crystal & space group & case & method & remark & calculated energy gap [eV] \\
\hline
BiHSrZn(112̄0) surface & #156 & 11.2 Å thick layer & PBEsol & - & 1.07 \\
Co₃V(1 1 1) surface & #221 & 4.0 Å thick layer & PBEsol+SOC & doubtful & 0.00 \\